monoclinic Sm2LaRb3S6 (No. 12) by r2SCAN+rVV10 → nearest-neighbour Sm–S distance 2.83 Å, nearest-neighbour La–S distance 2.90 Å, nearest-neighbour Rb–S distance 3.30 Å
monoclinic AcAsO3 (No. 11) by DFT (r2SCAN) → nearest-neighbour As–O distance 1.77 Å, nearest-neighbour Ac–O distance 2.64 Å
orthorhombic Ir2CeB2 (No. 70) by DFT (r2SCAN) → nearest-neighbour Ir–B distance 2.08 Å, nearest-neighbour Ce–B distance 3.02 Å
perovskite InCoO3 (No. 62) by r2SCAN+U → nearest-neighbour Co–O distance 1.92 Å, nearest-neighbour In–O distance 2.13 Å